Simulation summary

r2SCAN + spin-orbit coupling predicts that the praseodymium platinum boride PrPt3B (space group P4mm) (remark: The undoped crystal's own electrons and holes change the coefficient by 10 μV/K or more up to 10²¹ per cm³ at 300 K, up to 10²¹ at 600 K and up to 10²¹ at 900 K, and the second set's often at heavier doping and lower temperature too. Those values, of which some even have their sign reversed, hang on the overlap, and on giving electrons and holes the same relaxation time. r2SCAN can close a real gap. In the DFT code and without spin-orbit coupling, HSE06 gives these bands no gap) has a carrier concentration n = p in the undoped material at room temperature of 1.9e+21 per cm³, a carrier concentration n = p in the undoped material at 600 K of 1.9e+21 per cm³ and a carrier concentration n = p in the undoped material at 900 K of 1.9e+21 per cm³.
r2SCAN + spin-orbit coupling predicts that SrRh2Ge2 (space group I4/mmm) (remark: The undoped crystal's own electrons and holes change the coefficient by 10 μV/K or more up to 10²¹ per cm³ at 300 K, up to 10²¹ at 600 K and up to 10²¹ at 900 K, and the second set's often at heavier doping and lower temperature too. Those values, of which some even have their sign reversed, hang on the overlap, and on giving electrons and holes the same relaxation time) has a carrier concentration n = p in the undoped material at room temperature of 4.1e+21 per cm³, a carrier concentration n = p in the undoped material at 600 K of 4.1e+21 per cm³ and a carrier concentration n = p in the undoped material at 900 K of 4.1e+21 per cm³.
HSE06 + spin-orbit coupling gives the rubidium silver sulfide RbAg3S2 (space group C2/m) a carrier concentration n = p in the undoped material at 600 K of 6.7e+14 per cm³ and a carrier concentration n = p in the undoped material at 900 K of 5.4e+16 per cm³.
r2SCAN + spin-orbit coupling gives the bismuth tin sulfide Bi2Sn5S8 (space group P-3m1) (remark: The undoped crystal's own electrons and holes change the coefficient by 10 μV/K or more up to 10²⁰ per cm³ at 300 K, up to 10²⁰ at 600 K and up to 10²⁰ at 900 K, and the second set's often at heavier doping and lower temperature too. Those values hang on the overlap, and on giving electrons and holes the same relaxation time. r2SCAN can close a real gap. HSE06 gives these bands no gap) a carrier concentration n = p in the undoped material at room temperature of 1e+20 per cm³, a carrier concentration n = p in the undoped material at 600 K of 1.3e+20 per cm³ and a carrier concentration n = p in the undoped material at 900 K of 1.7e+20 per cm³.
r2SCAN + spin-orbit coupling predicts that the niobium selenide Nb2Se9 (space group P-1) (remark: The undoped crystal's own electrons and holes change the coefficient by 10 μV/K or more up to 10¹⁸ per cm³ at 600 K and up to 10¹⁹ at 900 K, and the second set's often at heavier doping and lower temperature too. Those values, of which some even have their sign reversed, hang on the gap, and on giving electrons and holes the same relaxation time. r2SCAN usually makes a gap too narrow. HSE06 gives these bands a gap of 1.48 eV) has a carrier concentration n = p in the undoped material at 600 K of 8.6e+16 per cm³ and a carrier concentration n = p in the undoped material at 900 K of 2.8e+18 per cm³.
HSE06 + spin-orbit coupling gives KSnSb (space group P63mc) a carrier concentration n = p in the undoped material at room temperature of 4.5e+13 per cm³, a carrier concentration n = p in the undoped material at 600 K of 7e+16 per cm³ and a carrier concentration n = p in the undoped material at 900 K of 1.1e+18 per cm³.
r2SCAN + spin-orbit coupling gives the holmium telluride HoTe3 (space group Cmcm) (remark: The undoped crystal's own electrons and holes change the coefficient by 10 μV/K or more up to 10²¹ per cm³ at 300 K, up to 10²¹ at 600 K and up to 10²¹ at 900 K, and the second set's often at heavier doping and lower temperature too. Those values, of which some even have their sign reversed, hang on the overlap, and on giving electrons and holes the same relaxation time. r2SCAN can close a real gap) a carrier concentration n = p in the undoped material at room temperature of 4.5e+21 per cm³, a carrier concentration n = p in the undoped material at 600 K of 4.5e+21 per cm³ and a carrier concentration n = p in the undoped material at 900 K of 4.5e+21 per cm³.
r2SCAN + spin-orbit coupling predicts that La4O4Se3 (space group Amm2) has a carrier concentration n = p in the undoped material at 900 K of 2.9e+15 per cm³.
HSE06 + spin-orbit coupling predicts that the rhenium gallium silicide ReGaSi (space group P4/nmm) has a carrier concentration n = p in the undoped material at room temperature of 1.1e+14 per cm³, a carrier concentration n = p in the undoped material at 600 K of 1.5e+17 per cm³ and a carrier concentration n = p in the undoped material at 900 K of 2.3e+18 per cm³.
r2SCAN + spin-orbit coupling gives BaTe2 (space group I4/mcm) (remark: The undoped crystal's own electrons and holes change the coefficient by 10 μV/K or more up to 10¹⁸ per cm³ at 600 K and up to 10¹⁹ at 900 K, and the second set's often at heavier doping and lower temperature too. Those values hang on the gap, and on giving electrons and holes the same relaxation time. r2SCAN usually makes a gap too narrow. HSE06 gives these bands a gap of 1.06 eV) a carrier concentration n = p in the undoped material at 600 K of 9.3e+16 per cm³ and a carrier concentration n = p in the undoped material at 900 K of 1.9e+18 per cm³.
HSE06 + spin-orbit coupling predicts that the lanthanum titanium arsenide La3TiAs5 (space group P6_3/mcm) has a carrier concentration n = p in the undoped material at room temperature of 1.7e+21 per cm³, a carrier concentration n = p in the undoped material at 600 K of 1.7e+21 per cm³ and a carrier concentration n = p in the undoped material at 900 K of 1.7e+21 per cm³.
r2SCAN + spin-orbit coupling gives KPd2O3 (space group R-3m) (remark: The undoped crystal's own electrons and holes change the coefficient by 10 μV/K or more up to 10¹⁹ per cm³ at 600 K and up to 10²⁰ at 900 K, and the second set's often at heavier doping and lower temperature too. Those values hang on the gap, and on giving electrons and holes the same relaxation time. r2SCAN usually makes a gap too narrow. HSE06 gives these bands a gap of 1.71 eV) a carrier concentration n = p in the undoped material at room temperature of 1.2e+16 per cm³, a carrier concentration n = p in the undoped material at 600 K of 5.3e+18 per cm³ and a carrier concentration n = p in the undoped material at 900 K of 5.1e+19 per cm³.
r2SCAN + spin-orbit coupling gives the holmium nitride HoN (space group Fm-3m) (remark: The undoped crystal's own electrons and holes change the coefficient by 10 μV/K or more up to 10¹⁹ per cm³ at 600 K and up to 10²⁰ at 900 K, and the second set's often at heavier doping and lower temperature too. Those values, of which some even have their sign reversed, hang on the gap, and on giving electrons and holes the same relaxation time. r2SCAN usually makes a gap too narrow. In the DFT code and without spin-orbit coupling, HSE06 gives these bands a gap of 0.89 eV) a carrier concentration n = p in the undoped material at room temperature of 8e+15 per cm³, a carrier concentration n = p in the undoped material at 600 K of 1e+18 per cm³ and a carrier concentration n = p in the undoped material at 900 K of 7.3e+18 per cm³.
r2SCAN + spin-orbit coupling predicts that WN2 (space group Fd-3m) (remark: The undoped crystal's own electrons and holes change the coefficient by 10 μV/K or more up to 10¹⁸ per cm³ at 900 K, and the second set's often at heavier doping and lower temperature too. Those values hang on the gap, and on giving electrons and holes the same relaxation time. r2SCAN usually makes a gap too narrow. HSE06 gives these bands a gap of 1.36 eV) has a carrier concentration n = p in the undoped material at 600 K of 1.4e+16 per cm³ and a carrier concentration n = p in the undoped material at 900 K of 4.7e+17 per cm³.
HSE06 + spin-orbit coupling predicts that Sn3Se2S2 (space group C2/m) has a carrier concentration n = p in the undoped material at 600 K of 7.2e+15 per cm³ and a carrier concentration n = p in the undoped material at 900 K of 2.7e+17 per cm³.
r2SCAN + spin-orbit coupling predicts that LaMgSn2 (space group I-42m) (remark: The undoped crystal's own electrons and holes change the coefficient by 10 μV/K or more up to 10²¹ per cm³ at 300 K, up to 10²¹ at 600 K and up to 10²¹ at 900 K, and the second set's often at heavier doping and lower temperature too. Those values hang on the overlap, and on giving electrons and holes the same relaxation time. r2SCAN can close a real gap. HSE06 gives these bands no gap) has a carrier concentration n = p in the undoped material at room temperature of 3.4e+20 per cm³, a carrier concentration n = p in the undoped material at 600 K of 4.1e+20 per cm³ and a carrier concentration n = p in the undoped material at 900 K of 5.1e+20 per cm³.